Simulation summary

Compound; Symmetry; Case; Functional; Remark; Result
mackinawite (FeS); P4/nmm; sheet, 2 layers; rVV10; doubtful; "average nearest-neighbour interatomic distance 2.184 Å; vertical distance between the top and bottom atoms 7.530 Å; average spacing between neighboring layers 5.064 Å"
Pt₂GeSi; #31; (100) surface plane, 7.3 Å film; GGA-PBEsol; -; "average nearest-neighbour interatomic distance 2.401 Å; slab thickness between the outermost nuclei 5.806 Å; min. internuclear distance 2.339 Å"
W2Mo; Cmmm; (100) surface, 9.0 Å film; GGA-PBE; -; "average nearest-neighbour interatomic distance 2.687 Å; slab thickness between the outermost nuclei 6.623 Å; min. internuclear distance 2.675 Å"
PdRuSi₂; #4; (001) surface plane, 14.2 Å film; GGA-PBEsol; -; "average nearest-neighbour interatomic distance 2.422 Å; slab thickness between the outermost nuclei 12.98 Å; min. internuclear distance 2.385 Å"